{"formula": "(101) surface of α-cristobalite SiO₂ with 4.9 Q³ silanols/nm²", "case": "band of the Si-O stretch of O bonded to Hf and Si (mixed with the Hf-O stretch of O bonded to Hf and Si; one mode per cell) at the reacting site after the step O-H* + HfCp2Cl2 → O-Hf(C5H5)2Cl* + HCl, 1.6 nm² cell", "xc": "rev-vdW-DF2", "remark": "such values missed their lab check in r2SCAN+rVV10; the product may have lower forms", "harmonic frequency [cm^-1]": 1014}